Simulation summary

| compound | symmetry | method | remark | excess enthalpy over a mechanical mixture of I4/mmm Cs₂TeCl₄I₂ and I4/mmm K₂TeCl₄I₂ [meV per atom] |
|---|---|---|---|---|
| CsK₃Te₂Cl₈I₄ | P4̄m2, tetragonal | r2SCAN | doubtful: the cell and its end members may not have kept one structure | 3.790 |